Simulation summary

tetragonal cadmium oxide (CdO) [I4/mcm] / r2SCAN meta-GGA / E_f: -1.15 eV/atom [measured: CdO (monteponite, Fm-3m): formation enthalpy = -258.2 kJ/mol]
cubic La3GeI3 [I4132] / r2SCAN+rVV10 / E_f: -1.51 eV/atom
rhombohedral CaMgIn2Cl6 [R-3] / r2SCAN+rVV10 / E_f: -1.89 eV/atom
tetragonal Mn6RuPt [P4/mmm] / r2SCAN meta-GGA / E_f: -0.31 eV/atom
orthorhombic Ca12MgPd5 [Immm] / r2SCAN meta-GGA / E_f: -0.43 eV/atom
Y6FeAl2 [P-62m] / r2SCAN meta-GGA / E_f: -0.17 eV/atom
rhombohedral Cs2AgPu3O12 [R-3m] / r2SCAN+U / E_f: -2.13 eV/atom
orthorhombic K3FeAs2 [Ibam] / r2SCAN+rVV10 / E_f: -0.43 eV/atom
V2Rh3Pt4 [C2/m] / r2SCAN meta-GGA / E_f: -0.41 eV/atom
monoclinic NiRu2Ir6 [C2/m] / r2SCAN meta-GGA / E_f: -0.01 eV/atom
triclinic Co(O2)F4 [P-1] / r2SCAN+U+rVV10 / E_f: -1.25 eV/atom
C15 ScAl2 / r2SCAN meta-GGA / E_f: -0.53 eV/atom [measured: formation enthalpy = -141.6 kJ/mol (reaction calorimetry)]
cubic BaZn4Sn12 [Im-3] / r2SCAN meta-GGA / E_f: -0.01 eV/atom
orthorhombic CsLiHgS2 [Cmme] / r2SCAN+rVV10 / E_f: -1.07 eV/atom
orthorhombic EuAg2SiSe4 [I222] / r2SCAN+rVV10 / E_f: -0.84 eV/atom
SrNiCr2O8 [R-3] / r2SCAN+U / E_f: -1.97 eV/atom
Ru2Ga13 [P-1] / r2SCAN meta-GGA / E_f: -0.13 eV/atom
ScZr2Al2 [P4/mbm] / r2SCAN meta-GGA / E_f: -0.41 eV/atom
orthorhombic Na4Sr3As4 [Immm] / r2SCAN+rVV10 / E_f: -0.91 eV/atom
C4H14N2O7S2Zn [P-1] / r2SCAN+rVV10 / E_f: -0.68 eV/atom
rhombohedral Ag2Zn9In [R-3m] / r2SCAN meta-GGA / E_f: 0.02 eV/atom
tetragonal Ca2InSi2 [P4/mbm] / r2SCAN meta-GGA / E_f: -0.49 eV/atom
orthorhombic Y11Pt4Al9 [Cmmm] / r2SCAN meta-GGA / E_f: -0.79 eV/atom
tetragonal ZrTaMn2Ir2Al2 [P-4m2] / r2SCAN meta-GGA / E_f: -0.61 eV/atom